Calculated properties

Pm-3m VIr3(110) on F-43m AlSb(110) was studied in r2SCAN+rVV10 with HSE06 band edges (remark: this method failed a lab check: a barrier's change between two metals on one substrate), where its Schottky barrier height for electrons equals 1.05 eV and its Schottky barrier height for holes equals 0.504 eV. Within r2SCAN+rVV10, the CuBSe2(101) (I-42d)/BaTiO3(110) (P4mm) interface is found to have an interfacial work of separation of 1.18 J m-2, a shortest nearest-neighbor distance across the interface of 1.32 Å and a potential step due to the interface dipole of 1.85 eV.